DFT results

According to r2SCAN+SOC, SrBiO₃ (R3̄c) (remark: The undoped crystal's own electrons and holes change the coefficient by 10 μV/K or more up to 10²¹ per cm³ at 300 K, up to 10²¹ at 600 K and up to 10²¹ at 900 K, and the second set's often at heavier doping and lower temperature too. Those values hang on the overlap, and on giving electrons and holes the same relaxation time. r2SCAN can close a real gap. HSE06 gives these bands no gap) has a ratio of electrical conductivity to relaxation time at 300 K without doping of 220 ×10¹⁸ per Ω m s, a ratio of electrical conductivity to relaxation time at 600 K without doping of 220 ×10¹⁸ per Ω m s and a ratio of electrical conductivity to relaxation time at 900 K without doping of 220 ×10¹⁸ per Ω m s.
At the r²SCAN level, LaCdSbO (P4/nmm) (temperature: 300 K) shows a median free path ℓ of the phonons that carry heat of 23 nm, a median heat-carrier speed of 1.9 km/s and a τ_median of heat-conducting phonons of 12 ps.